Calculations on O4RuTi [P-42_1m] with r2SCAN+U yield a highest magnetic moment on any atom of 0.98 μ_B, a saturation magnetization of 0.00 T and an energy advantage of parallel spin alignment over the best alternative arrangement of -156 meV per magnetic atom.

Calculations on Al3Ca2Mn [R-3m] with r²SCAN yield a formation energy per atom of -0.3 eV per atom.

Calculations on Ag4BaHf [Pmma] with r²SCAN yield a formation energy per atom of 0.0 eV per atom.

Calculations on Sb8W7 [Pmna] (spin polarisation off) with r2SCAN+rVV10 yield a formation energy per atom of 0.1 eV per atom.

Calculations on copper metaborate CuB2O4 with r2SCAN+U yield a formation energy per atom of -2.2 eV per atom.

Calculations on HfNi6Si [P4/mmm] with r²SCAN yield a bulk modulus of 216 GPa.

With r²SCAN, we obtain for B2Be15C6Si [P-4m2] a net magnetic moment μ of 0.0 μB/atom.

With r2SCAN+U, by a search for non-collinear orders, we obtain for CoFeGaO7Sc2 [P6_3mc] a total magnetic moment allowing for noncollinear order of 0.00 μB per formula unit.

With r²SCAN, we obtain for Ca4CoN4 [I4/m] a formation energy per atom of -0.7 eV per atom.

Calculations on BHf2 [Pmn2_1] with r²SCAN yield a net magnetic moment μ of 0.0 μB/atom.

Calculations on Sr2LaSi [P4/nmm] with r²SCAN yield a ρ of 3.16 g cm⁻³, a formation energy ΔEcp relative to the most competing phases of 145 meV/atom, an energy of cohesion of 3.32 eV per atom and a D(EF) of 0.77 per eV per atom.

With r2SCAN+U, we obtain for GeMnO6Ti2 [R3] a net magnetic moment μ of 0.0 μB/atom.